DFT results

| Compound | Symmetry | System | Functional | Result |
|---|---|---|---|---|
| SrNb2O4 | Pbcm | - | Boltzmann equation in r2SCAN | off-diagonal share of the lattice thermal conductivity at 300 K from r2SCAN Boltzmann transport 1.51 %; ratio of maximum to minimum directional lattice thermal conductivity at 300 K from the Boltzmann transport equation with the r2SCAN functional 3.30; smallest principal value of the lattice thermal conductivity tensor at 300 K from the Boltzmann transport equation with r²SCAN 8.75 W/(m·K); r2SCAN BTE mode-averaged phonon linewidth normalized by frequency at 300 K 0.48 %; κl,avg at T = 300 K (r²SCAN) 21.0 W/(m·K) |
| YCo4Sn3Sb9 | R3 | temperature: 300, bands: hse06, carriers: electrons, doping: 19 | strained cells' stresses (r2SCAN+rVV10) | longitudinal elastic constant cl (input to AMSET) 164 GPa |
| Li2In3Sn3 | P-3m1 | - | r2SCAN, from the Fermi surface | mean intraband plasma frequency 2.97 eV |
| Sc3BN | R-3m | - | r²SCAN | ρ_calc 3.52 g/cm3; atomisation energy per atom 5.72 eV/atom; DOS(EF) 0.577 per eV per atom |
| TaMo3(111) surface | Fm-3m | - | r²SCAN | γ_surf 3.34 J/m² |
| YTaPt2Sn2 | I-42d | compare: mixture | RPBE | RPBE equilibrium volume 22.67 Å^3/atom; RPBE enthalpy of formation ΔHf at 0 K -0.796 eV/atom |
| MgS2 | Pa-3 | - | HSE06 | ω_max(Γ) in HSE06 without LO-TO splitting 521 cm^-1; HSE06 IIR of the most intense line 464 km/mol per formula unit; total IR intensity per unit volume (HSE06) 15.68 km/mol per Å³; HSE06 IR intensity ratio I_max/ΣI 52 %; strongest IR-active phonon frequency from the HSE06 hybrid functional 288 cm^-1 |
| chalcopyrite MgSiN2 | I-42d | - | r²SCAN | maximum electromechanical coupling coefficient k_t² 2.4 %; maximum longitudinal piezoelectric strain coefficient 3.1 pC/N; e33,max 0.87 C/m²; largest transverse piezoelectric stress coefficient e31,f of a film clamped in plane 1.24 C/m²; maximum longitudinal piezoelectric voltage coefficient 38.3 mV m/N; maximum energy harvesting figure of merit e31,f²/ε 17.5 GPa |